- freestanding (112)-oriented tetragonal ZrO2 (P42/nmc) thin film with a thickness of 10 cation layers, Miller indices referred to a 3.6 × 3.6 × 5.2 Å cell, clean surface: r2SCAN on r2SCAN+rVV10 geometries (remark: not checked against measurements) surface energy σ (mean of both faces) 1.66 J/m², relative energy ΔE referenced to monoclinic P21/c bulk 461.9 meV per cation, energy of the parent bulk crystal relative to the bulk monoclinic (P21/c) phase 79.8 meV per cation, magnitude of the vacuum potential step across the slab 0.00 eV
- freestanding (001)-oriented tetragonal Hf0.5Zr0.5O2 (P42/nmc) thin film with a thickness of 12 cation layers, indices defined for lattice constants 3.6, 3.6, 5.2 Å, hafnium and zirconium occupying alternate planes, nothing adsorbed: PBEsol on r2SCAN+rVV10 geometries (remark: not checked against measurements) surface energy σ (mean of both faces) 1.39 J/m², relative energy ΔE referenced to monoclinic P21/c bulk 292.6 meV per cation, energy of the parent bulk crystal relative to the bulk monoclinic (P21/c) phase 106.7 meV per cation, magnitude of the vacuum potential step across the slab 0.00 eV
- vacuum-separated HfO2 (110) slab containing 10 cation planes and constructed from the non-centrosymmetric orthorhombic structure (space group Pca2_1), polar c axis, bare surfaces: PBEsol in Quantum ESPRESSO on r2SCAN+rVV10 geometries (remark: not checked against measurements) surface energy σ (mean of both faces) 1.67 J/m²
- a free-standing (10-10) film of 6 cation layers cut from wurtzite (P63mc) AlN, at +2% biaxial strain, bare: HSE06 on r2SCAN+rVV10 geometries (remark: not checked against measurements) surface energy σ (mean of both faces, relative to the equally strained crystal) 2.06 J/m², energy relative to the bulk wurtzite (P63mc) phase without strain 364.8 meV per cation, energy of the equally strained crystal that it was cut from relative to the bulk wurtzite (P63mc) phase without strain 21.0 meV per cation, magnitude of the vacuum potential step across the slab 0.00 eV
- Nb (space group Im-3m), (110)-oriented surface, without surface reconstruction: RPBE on rescaled PBEsol geometries (remark: not checked against measurements) surface energy σ 1.92 J/m² [measured: Nb (Im-3m): mean surface energy = 2.1 J/m² (high temperature, near melting point)]